First-principles data

| compound | space group | system | method | remark | CBM effective mass [m₀] |
|---|---|---|---|---|---|
| RhThAs | F-43m | - | r2SCAN+SOC | doubtful | 0.12 |
| Rb2GeClBr5 | I4mm | +2.4% biaxial strain in the (001) plane | PBEsol+D3 | - | 0.46 |
| Al2GeS | I-42d | at 6 GPa | TASK | - | 0.29 |
| InC4O2F2 | P-1 | - | DFT-PBEsol | - | 0.79 |
| C6H18AlCl3N2 | Pnma | - | optB88-vdW | doubtful: the result may have an error that comes from the set-up or the analysis | 1.35 |
| KCsS | Pnma | using the RbKS cell parameters | DFT-r2SCAN | - | 0.31 |
| Ga4BP5 | R3m | at 9 GPa | r2SCAN+D3(BJ) | - | 0.39 |
| C7Cl5N | Pc | - | HISS | doubtful | 3.19 |